First-principles data

PET-OMat-S (machine-learned potential) predicts that Mn2GaAl (space group Pmmm) (remark: without LO-TO splitting) has a top zone-centre optical mode of 319 cm⁻¹.